First-principles data

Formula & Symmetry & Method & Result & measured \\
\hline
H3B7O9 & R3 & PBE & V/N 27.7 Å³/atom & - \\
Rb$_2$Te$_2$ & Cmmm & HSE06 & calculated E$_g$ (direct) 1.11 eV & - \\
Ti$_3$Pt$_3$Al$_2$ & Cmcm & r²SCAN & density 10.01 g/cm3; formation energy with respect to competing phases 102 meV atom⁻¹; energy of cohesion 5.68 eV atom⁻¹; electronic density of states at the Fermi level N(E$_F$) 0.65 per eV per atom & - \\
CuInGeSe$_4$ & I$\bar{4}$ & HSE06+D3 & calculated E$_g$ (direct) 1.85 eV; density 5.53 g/cm3; formation energy with respect to competing phases 11 meV atom⁻¹ & - \\
KInSn$_2$S$_6$ & Cmcm & HSE06 & calculated E$_g$ (direct) 2.70 eV & - \\
LiScTl & P6$_3$/mmc & r²SCAN & B$_0$ 55 GPa & - \\
Li$_2$Ni$_3$RuO$_8$ & P$\bar{1}$ & r2SCAN+U & net magnetic moment μ 0.00 Bohr magnetons per atom & - \\
silver(I) iodide & P4$_2$/mmc & r²SCAN & density 5.38 g/cm3; formation energy with respect to competing phases 91 meV atom⁻¹; energy of cohesion 2.28 eV atom⁻¹ & AgI (iodyrite, hexagonal, P63mc): density 5.684 g/cm³ (298 K, X-ray cell volume); AgI (phase not stated): cohesive energy 108.5 kcal/mol (298 K) \\